Calculated properties

We ran r²SCAN molecular dynamics on the recoil ejection of TiH from the surface of H-modified TiN(100) (5.6 H nm⁻² added to the bare surface) (kick along the outward normal to the group TiH as a whole with ligands that it shared with its neighbours, which has 4 Ti-N and 3 H-Ti bonds to the surface and whose Ti lies 2.37 Å below the highest atom, 0.71 nm² cell at 0 K, one trajectory after a recoil of 9.044 eV) and found that its kinetic energy of the TiH along the normal (at 97.67 fs) is 0.90 eV, its kinetic energy of the TiH along the normal (at 127.53 fs) is 0.59 eV and its kinetic energy of the TiH along the normal (at 161.4 fs) is 0.48 eV. We ran HSE06 on O-vacancy defect near the interface of an amorphous La2O3 film on amorphous SiO2 (4.9 Å into the amorphous La2O3 from interface 2, at a site bonded to 4 La) (remark: one site in one model; this method missed its lab check) and found that its isotropic La-139 hyperfine coupling of the atom with the most spin (charge state +1) is 443.7 MHz. When the reaction NH3* + O* → NH2* + OH* on Ir(100) is calculated with r²SCAN+rVV10//rev-vdW-DF2 (remark: the same calculation in rev-vdW-DF2 missed its lab check; a lower minimum lies just before the saddle), the activation barrier from the separately adsorbed reactants is 0.50 eV. We ran r2SCAN on an extra Rh atom in amorphous Sc2O3 (mean over cells' lowest sites) (remark: not checked against measurements; a learned potential made the glass) and found that its transition level above valence band (+3/+2) is 1.54 eV, its transition level above valence band (+2/+1) is 1.83 eV, its transition level above valence band (+1/0) is 2.73 eV and its transition level above valence band (0/-1) is 2.78 eV. When Ce-doped Zn2SnO4 (P4122), 6.25% Ce_Zn, 1.5×10²¹ cm⁻³ (periodic array of neutral dopants, site beside 4 O, at the undoped r2SCAN lattice, site symmetry 2, no spin-orbit coupling) is calculated with r2SCAN (remark: the same calculation in HSE06 missed its lab check), the calculated change in the band gap on doping (between the host-like band edges) is 0.149 eV. We ran HISS on V_O in amorphous In-Ga-Zn-O (In:Ga:Zn = 2:1:2 at. ratio) (161-atom sample no. 7) (remark: a learned potential made the glass; not checked against measurements) and found that its long-range migration barrier from the deepest site (charge +2) is 1.79 eV. We ran rev-vdW-DF2 on the reaction Mo((CH3)3CN)2Cl2* → Mo(CH3C(CH2)(CH3)N)((CH3)3CN)Cl2* + H* on Mo(110) precovered with 9.1 CO per nm² (1.75 nm² cell) (remark: this method missed its lab check on clean surfaces' barriers; the surface itself rearranges; the layer rearranges into a higher form than its reference, and a lower one may exist; it may split as it lands; a ligand has nearly left the adsorbed molecule) and found that its activation barrier from the adsorbed reactant is 0.84 eV. We ran LDA on sphalerite-structure Al0.75Sc0.25N:(Mg,Si) with 2.08 at.% Mg and 2.08 at.% Si relative to all cations (stress-free, one quasi-random Al34Sc12SiMgN48 cell) (remark: not checked against measurements) and found that its lattice constant a is 4.460 Å. When SiCl3F on the Si/Ti-terminated (0001) surface of Ti5Si3 is calculated with optB88-vdW//rev-vdW-DF2 (remark: the same calculation in rev-vdW-DF2 missed its lab check; the program warned about an electronic state), the adsorption energy (negative if bound) is -2.37 eV and the formation energy (against HF(g), SiH4(g), HCl(g) and H2(g)) is -6.13 eV. We ran r2SCAN on an O atom (bonded to 1 Ga and 2 Zn; 3.62 Å from the defect) at interstitial H (charge -1; as a hydroxyl; nearest metals Zn at 2.4 Å, Zn at 2.5 Å, Ga at 2.6 Å, Ga at 2.8 Å and Zn at 3.0 Å) in amorphous Ga-Zn oxide (Ga:Zn = 1:1) (remark: not checked against measurements; a learned potential made the glass; metals trap two of the electrons; includes a lasting rearrangement of the glass; without the cell's charged background, about 0.2 eV higher per unit of positive charge; with the core hole its sign may differ) and found that its initial-state O 1s binding-energy shift (relative to its element's mean in the defect-free film) is -0.41 eV and its initial-state O 1s binding-energy shift (relative to the same atom without the defect) is -0.03 eV. We ran HISS on an O vacancy next to 2 substitutional N on 2 neighboring O sites, near the interface of amorphous SiO2 on amorphous InGaZnO4 (3.3 Å into the amorphous InGaZnO4 from interface 1) (remark: one site in one model; shallow levels aren't counted; includes a wider rearrangement of the stack; a more oxidized form may be more stable) and found that its stable charge with the Fermi level at the VBM of amorphous InGaZnO4 is 6 e and its stable charge with the Fermi level at the CBM of amorphous InGaZnO4 is 0.00 e. When SiH(NMe2)3 adsorbed on 4H-SiC(0001), with one H on each top Si atom (coverage 1.02 per nm², intact) is calculated with r²SCAN+rVV10 (remark: not checked against measurements), the adsorption energy (negative if bound) is -0.46 eV. We ran r²SCAN+rVV10 on the etch step (*O)3SiH + HF(g) + H2O(g) → (*O)2SiHF + *OH + H2O(g) (HF breaking the Si-O back bond, with H2O as the proton's relay) on low-cristobalite SiO2(101) with 4.9 Si-H per square nanometre (1.63 nm² cell) and found that its zero-point correction to the activation barrier (from the adsorbed state) is -0.04 eV, its zero-point correction to the transition-state energy (relative to the separated reactants) is 0.13 eV, its zero-point correction to the co-adsorption energy of both molecules before reaction is 0.17 eV and its zero-point correction to the reaction energy (from the separated reactants to the separated products) is 0.10 eV. When an undercoordinated C site (three Si neighbors, one dangling bond) to which Br has been added near the boundary between SiO2 and the polar planes of 4H-SiC (0.9 Å into the 4H-SiC from interface 2, the C face, (000-1), of 4H-SiC against SiO2) is calculated with HSE06 (remark: one site in one model; the site was built around H, so may be tight; a lower structure may be missing; its depth differs with its charge; not checked against measurements), the passivation reaction energy (negative if exothermic) exchanging atoms with Br2 molecules (Fermi level at mid-gap of 4H-SiC) is -0.25 eV and the passivation reaction energy (negative if exothermic) from HBr, releasing 1/2 H2 (Fermi level at mid-gap of 4H-SiC) is 0.29 eV. When As replacing O in bixbyite In2O3 (No. 206) (net spin 0 μB at charge +3 and 1 μB at charge +2, in a metastable form at charge +3) is calculated with DD-r²SCAN (remark: it has rearranged away from the named sites; a lower electronic state was found; one charge is never the lowest (negative U); one vibration describes it poorly; the host also self-traps holes; from an extrapolated curve; such barriers missed their lab check, and real ones can be far lower), the Marcus capture barrier (hole capture at charge +2) is 0.01 eV. We ran r²SCAN molecular dynamics on the recoil ejection of Si from the surface of initially bare β-Si3N4(10-10), then modified (2 N replaced by 3 O: 3.0 per nm²) (kick along the outward normal to the Si atom, which has 1 Si-N and 3 Si-O bonds to the surface and lies 1.04 Å below the highest atom, 1.32 nm² cell at 0 K) (remark: not checked against measurements; it probably has to squeeze past another atom) and found that its threshold recoil energy is 21.2 eV and its ratio of the threshold recoil energy to the frozen-atom removal energy is 1.15. When Si–Si scission by aqueous NH4⁺/HF2⁻ in SiHF2-SiH3 (Si cluster model) (3 further explicit waters, etchant at 1 mol/L, its parts already together, associative path) is calculated with r²SCAN-D4/SMD//B3LYP-D4 (remark: this method missed its lab check), the Gibbs energy of the third intermediate relative to the separated reactants (with the bond broken and a new group on the center, 25 °C) is 25.8 kJ/mol and the Gibbs energy of the product complex relative to the separated reactants (25 °C) is -135.3 kJ/mol. When Ta replacing Hf paired with Sc replacing Hf in monoclinic HfO2 (No. 14) (charge +1, spin 1/2, about C1 symmetry, nucleus: O with 3 Hf at 2.04 to 2.15 Å, 2.76 Å from the atom with the most spin) is calculated with HSE06, the isotropic ¹⁷O hyperfine coupling a is -8.61 MHz, the axial ¹⁷O hyperfine coupling b (A∥ = a + 2b) is -9.14 MHz, the quadrupole coupling eQVzz/h of ¹⁷O is -1.22 MHz, the field-gradient asymmetry η is 0.54, the net spin on the atom (in its Voronoi cell) is 0.052 electrons and the net s spin on the atom (in its PAW sphere) is 0.001 electrons. When the reaction Zn(C2H5)2(g) → ZnC2H5* + C2H5* (dissociative adsorption) at two atoms of one trimer (bare As and bare As) on InAs(111)B-2×2 free of foreign adsorbates (1.92 nm² cell) is calculated with HSE06-D3(BJ)//r²SCAN+rVV10 (remark: not checked against measurements), the adsorption energy before reaction (negative if bound) is -0.83 eV and the reaction energy (from the separated reactants to the product) is -1.56 eV. We ran HSE06 on La replacing Hf in zircon-type HfSiO4 (charge 0, spin 1/2, about C1 symmetry) (remark: the defect's images may have set the spin's place) and found that its net spin on all the Hf atoms is -0.02 electrons, its net spin on all the La atoms is 0.00 electrons, its net spin on all the O atoms is 1.03 electrons and its net spin on all the Si atoms is -0.01 electrons. When an In atom (bonded to 6 O; 3.72 Å from the defect) at an O vacancy with one H 2.3 Å away (charge -1; as H on metal; the missing O was bonded to 3 In and 1 Ga; the metals nearest to the vacant site are Ga at 1.8 Å, In at 2.1 Å, In at 2.3 Å, In at 2.7 Å and Zn at 3.0 Å) in a-InGaZnO (In:Ga:Zn = 3:1:2) is calculated with r2SCAN (remark: not checked against measurements; a learned potential made the glass; the structure isn't a minimum in HSE06; it may ionize in a larger cell; metals trap two of the electrons, and in HSE06 such forms are almost never as stable as charge +1; without the cell's charged background, about 0.2 eV higher per unit of positive charge; with the core hole its sign may differ), the initial-state In 1s binding-energy shift (relative to its element's mean in the defect-free film) is -0.06 eV and the initial-state In 1s binding-energy shift (relative to the same atom without the defect) is -0.07 eV. When GaSb:Te (F-43m, N_Te = 5.5×10²⁰ cm⁻³, 3.12% of Sb sites) (periodic array of neutral dopants, at the undoped r2SCAN+rVV10 lattice, no spin-orbit coupling) is calculated with TASK on r²SCAN geometries (remark: not checked against measurements), the Fermi level above the conduction band edge (undoped host with as many electrons in rigid bands) is 0.546 eV and the density of states at the Fermi level (undoped host with as many electrons in rigid bands) is 2.8e+21 per eV per cm³. When gaseous In(NH2)(NHtBu)2 (name: amidobis(tert-butylamido)indium) is calculated with G0W0@ωB97X-D3(BJ)//ωB97X-D3(BJ) (remark: not checked against measurements), the binding energy of occupied level 20 (counted from the highest, with levels of like energy grouped) is 23.5 eV, the binding energy of occupied level 21 (counted from the highest, with levels of like energy grouped) is 23.8 eV, the binding energy of occupied level 22 (counted from the highest, with levels of like energy grouped) is 24.3 eV, the binding energy of occupied level 23 (counted from the highest, with levels of like energy grouped) is 25.8 eV and the binding energy of occupied level 24 (counted from the highest, with levels of like energy grouped) is 26.9 eV. When Na on Ge's site in Ge4SeS3 (P-1) (an ordered alloy, on the 2i site with 3 S neighbours at a mean 2.44 Å, in the growth that favours it most, with chemical potentials relative to the elements of -2.17 eV for Na and 0 eV for Ge) is calculated with r²SCAN+rVV10 with HSE06 band edges + a hydrogenic model with r²SCAN's band mass (remark: not checked against measurements), the formation energy with Fermi level at valence band top (charge 0) is 0.99 eV.